When the (10-10) surface of CaSn2Te3 (space group P-3m1) (11.6 Å film) is calculated with WC (remark: doubtful: it includes the strain energy of another functional's geometry), the surface energy γ is 0.51 J/m2.
When the (101) surface of TiTa4Nb5 (space group P4/mmm) (9.6 Å film) is calculated with r2SCAN+SOC (remark: doubtful: it includes the strain energy of another functional's geometry), the surface energy γ is 2.49 J/m2.
We ran r2SCAN meta-GGA on the NiAgZn$_4$ (100) surface (space group No. 12) (17.2 Å film) and found that its surface energy γ is 0.98 J/m2.
We ran r2SCAN+D3(BJ)-ATM on the NbCu$_2$ (10$\bar{1}$0) surface (space group No. 191) (11.0 Å film) and found that its surface energy γ is 2.76 J/m2.
We ran SCAN+rVV10 on the (110) surface of MgHfIr2 (space group P4/mmm) (9.1 Å film) (remark: doubtful: it includes the strain energy of another functional's geometry) and found that its surface energy γ is 2.57 J/m2.
We ran DFT (PBEsol) on the (110) surface of CaMgAgGa (space group F-43m) (9.8 Å film) and found that its surface energy γ is 0.75 J/m2.
We ran r2SCAN meta-GGA on the Pt$_5$Pd$_4$ (001) surface (space group No. 71) (5.8 Å film) and found that its surface energy γ is 1.98 J/m2.
When the Ca$_3$Ni$_4$In$_4$ (001) surface (space group No. 217) (11.5 Å film) is calculated with DFT (PBEsol), the surface energy γ is 1.23 J/m2.
When the Ti$_5$Mo$_3$ (110) surface (space group No. 123) (11.2 Å film) is calculated with EAM (force field), the surface energy γ is 1.61 J/m2.
When the Pd$_2$P (111) surface (space group No. 225) (19.6 Å film) is calculated with PET-OMat-S (machine-learned potential), the surface energy γ is 0.59 J/m2.
We ran r2SCAN meta-GGA on the In$_4$GaTe$_5$ (010) surface (space group No. 71) (6.1 Å film) and found that its surface energy γ is 0.14 J/m2.
We ran r2SCAN+SOC on the Cd$_4$HgSeTe$_4$ (100) surface (space group No. 44) (9.1 Å film) (remark: doubtful: it includes the strain energy of another functional's geometry) and found that its surface energy γ is 0.24 J/m2.
We ran LDA (VWN) on the (110) surface of antifluorite Li2S (space group Fm-3m) (10.1 Å film) (remark: doubtful: it includes the strain energy of another functional's geometry) and found that its surface energy γ is 0.63 J/m2.
We ran MACE-MPA-0 (machine-learned potential) on the (100) surface of Rh2AgSn2 (space group P4/mbm) (11.3 Å film) and found that its surface energy γ is 1.18 J/m2.
When the (11-20) surface of PdNiIn3 (space group P-3m1) (8.9 Å film) is calculated with rMS-RPBEl (remark: doubtful: it includes the strain energy of another functional's geometry), the surface energy γ is 0.88 J/m2.
When the Au$_4$In$_2$SnSb (100) surface (space group No. 139) (5.6 Å film) is calculated with DFT (PBEsol), the surface energy γ is 0.50 J/m2.
We ran DFT (PBEsol) on the PdNiSn$_4$ (001) surface (space group No. 14) (10.2 Å film) and found that its surface energy γ is 0.51 J/m2.
When the Ti$_2$MoCu (110) surface (space group No. 123) (8.9 Å film) is calculated with HSE06 hybrid DFT (remark: doubtful: it includes the strain energy of another functional's geometry), the surface energy γ is 2.20 J/m2.
When the In$_2$Al$_2$P$_3$As (11$\bar{2}$0) surface (space group No. 156) (10.1 Å film) is calculated with DFT-LDA (remark: doubtful: it includes the strain energy of another functional's geometry), the surface energy γ is 0.77 J/m2.
When the MgHfPtPd (110) surface (space group No. 216) (9.1 Å film) is calculated with r2SCAN meta-GGA, the surface energy γ is 1.49 J/m2.
We ran EAM (force field) on the CoPt$_2$Cu (110) surface (space group No. 123) (5.7 Å film) and found that its surface energy γ is 2.50 J/m2.
We ran HSE06 hybrid DFT on the (100) surface of Ag2Ga2SSe3 (space group C2) (16.3 Å film) and found that its surface energy γ is 0.58 J/m2.
We ran r2SCAN+D3(BJ) on the TaNb$_4$Ge$_3$ (101) surface (space group No. 140) (9.1 Å film) and found that its surface energy γ is 2.38 J/m2.
When the LaNi$_2$Ga (10$\bar{1}$0) surface (space group No. 194) (10.8 Å film) is calculated with PET-OMat-S (machine-learned potential), the surface energy γ is 1.50 J/m2.
When the (100) surface of WMo2Co2 (space group I4mm) (10.8 Å film) is calculated with r2SCAN meta-GGA, the surface energy γ is 3.20 J/m2.
When the Hf$_2$ZrNbN$_4$ (11$\bar{2}$0) surface (space group No. 166) (7.9 Å film) is calculated with MS-B86bl (remark: doubtful: it includes the strain energy of another functional's geometry), the surface energy γ is 2.58 J/m2.
We ran DFT (PBEsol) on the Nb$_3$N (100) surface (space group No. 62) (5.5 Å film) and found that its surface energy γ is 2.47 J/m2.
We ran DFT (PBEsol) on the (100) surface of Cu8Al3 (space group C2/m) (4.0 Å film) and found that its surface energy γ is 1.94 J/m2.
When the RhPdZnAl (110) surface (space group No. 99) (6.4 Å film) is calculated with DFT-LDA (remark: doubtful: it includes the strain energy of another functional's geometry), the surface energy γ is 1.87 J/m2.
We ran HSE12 on the Ba$_2$PoMnO$_6$ (110) surface (space group No. 225) (5.8 Å film) (remark: not the ground state; doubtful: it includes the strain energy of another functional's geometry) and found that its surface energy γ is 0.79 J/m2.
When the CoCrP$_2$ (110) surface (space group No. 26) (8.2 Å film) is calculated with r2SCAN+rVV10, the surface energy γ is 1.74 J/m2.
We ran DFT (PBEsol) on the Mg$_3$PtAl$_3$Ge$_2$ (10$\bar{1}$0) surface (space group No. 189) (5.8 Å film) and found that its surface energy γ is 1.10 J/m2.